First-principles data

crystal  system  functional  remark  I 3d5/2 BE shift (reference: I attached to Hf in HfI<sub>4</sub> vapor) [eV]
F-terminated m-HfO<sub>2</sub>(-111) (18.3 F nm⁻²)  I atom (bonded to Hf; one of 3 alike) of intact adsorbed HfI4, 0.76 nm⁻² coverage  HSE06 ΔSCF on r2SCAN+rVV10 geometries  not checked against measurements; the surface is metastable, as it has a lower form; at best metastable, as a reacted form is lower; a bond of the surface opens  -1.14